Computed values

a free-standing (10-10) film of 4 cation layers cut from hexagonal (P-3m1) La2O3, indexed on a 3.9 × 3.9 × 6.1 Å cell, 2×1 cell, with 2 HF taken up on each face per 48 Å² cell; r²SCAN on r²SCAN+rVV10 geometries (remark: not checked against measurements; sensitive to the arrangement of H); magnitude of the vacuum-level offset between the two faces: 0.01 eV
free-standing (100) film of 6 cation layers cut from body-centred tetragonal (P42/mnm) AlN, indexed on a 5.3 × 5.3 × 3.1 Å cell, 2×1 cell, with 2 H2O taken up on each face per 33 Å² cell; r²SCAN+rVV10 (remark: not checked against measurements; sensitive to the arrangement of H); magnitude of the vacuum-level offset between the two faces: 0.00 eV; ionisation energy change ΔIE from the bare film (bulk band-edge reference, two-face average): 0.38 eV
slab model of the orthorhombic Pca21 Hf0.5Zr0.5O2 (010) surface (free-standing, 6 cation layers), polar axis c, Hf and Zr in alternate planes, 1×2 cell, bare; r²SCAN+rVV10 (remark: not checked against measurements; it may have no barrier to the lower form; only metastable); magnitude of the vacuum-level offset between the two faces: 0.80 eV
free-standing HfO2 slab (parent phase: monoclinic P21/c, orientation: (-111), cation layers: 6), with 2 H2O taken up on each face per 44 Å² cell; r²SCAN+rVV10 (remark: not checked against measurements; sensitive to the arrangement of H); magnitude of the vacuum-level offset between the two faces: 0.00 eV; ionisation energy change ΔIE from the bare film (bulk band-edge reference, two-face average): -0.78 eV